Simulation summary

[PBEsol] copper germanium sulphide(010) slab (space group Imm2), 16.5 Å film: surface energy = 0.39 J/m2
[SevenNet-0 (machine-learned potential)] Pd5Cu2Sb (space group I4/mmm), (100) surface, 10.1 Å film: surface energy = 1.13 J/m2
[vdW-DF2] NbCoAs (space group Pnma), (010) surface, 3.7 Å film (remark: doubtful: it includes the strain energy of another functional's geometry): surface energy = 1.01 J/m2
[vdW-DF3-opt2] Mo4PtTa5(110) slab (space group P4/mmm), 4.6 Å film (remark: doubtful: it includes the strain energy of another functional's geometry): surface energy = 2.78 J/m2
[SOGGA] BaLi2SiTe4(100) slab (space group I-42m), 3.7 Å film (remark: doubtful: it includes the strain energy of another functional's geometry): surface energy = 0.36 J/m2
[HSE06] C2UW(001) slab (space group Pnma), 5.5 Å film (remark: doubtful: it includes the strain energy of another functional's geometry): surface energy = 3.33 J/m2
[SevenNet-l3i5 (machine-learned potential)] La4Pt4Sr(100) slab (space group I4/m), 4.8 Å film: surface energy = 0.50 J/m2
[r2SCAN+rVV10] Co2LaZn5(010) slab (space group Immm), 10.8 Å film: surface energy = 1.51 J/m2
[MACE-MPA-0 (machine-learned potential)] Ca2PdCuAl4 (space group Amm2), (010) surface, 10.4 Å film: surface energy = 1.05 J/m2
[PBEsol] AlAs5Ga4(010) slab (space group Cm), 6.0 Å film: surface energy = 0.76 J/m2
[PET-OMAD-S (machine-learned potential)] MgPdRhZn(110) slab (space group F-43m), 8.6 Å film: surface energy = 1.51 J/m2
[BEEF-vdW] La2NiGa6 (space group Fm-3m), (111) surface, 15.3 Å film (remark: doubtful: it includes the strain energy of another functional's geometry): surface energy = 1.08 J/m2
[HSE06] LiSe2TlZn(110) slab (space group C2/m), 11.6 Å film: surface energy = 0.40 J/m2
[r2SCAN+rVV10] Fe4Mo(101) slab (space group I4/m), 7.9 Å film (remark: doubtful: it includes the strain energy of another functional's geometry): surface energy = 3.17 J/m2
[LDA] NbCu2Zn3 (space group P4/mmm), (110) surface, 4.0 Å film (remark: doubtful: it includes the strain energy of another functional's geometry): surface energy = 2.15 J/m2
[PBEsol] CuFe4Hf5(101) slab (space group P4/mmm), 12.1 Å film: surface energy = 2.81 J/m2
[r2SCAN+rVV10] Al5P3Sb2(100) slab (space group Imm2), 8.1 Å film (remark: doubtful: it includes the strain energy of another functional's geometry): surface energy = 0.89 J/m2
[r²SCAN] Ba2Y2Ge2O (space group I4/mmm), (100) surface, 4.6 Å film: surface energy = 0.82 J/m2
[MACE-MPA-0 (machine-learned potential)] ScPt3Ga3 (space group R-3), (0001) surface, 11.7 Å film: surface energy = 1.13 J/m2
[LDA] Al3LaO6(001) slab (space group C2/c), 10.9 Å film (remark: doubtful: it includes the strain energy of another functional's geometry): surface energy = 1.79 J/m2
[MACE-MPA-0 (machine-learned potential)] C6Ta5W(100) slab (space group C2/m), 14.1 Å film: surface energy = 2.58 J/m2
[r²SCAN] BaGaGeH(11-20) slab (space group P3m1), 8.6 Å film: surface energy = 0.73 J/m2
[MS-B86bl] Cu2PSe4(101) slab (space group I-42m), 9.7 Å film (remark: doubtful: it includes the strain energy of another functional's geometry): surface energy = 0.12 J/m2
[r²SCAN] Ni3Sn(100) slab (space group I4/mmm), 3.8 Å film: surface energy = 1.75 J/m2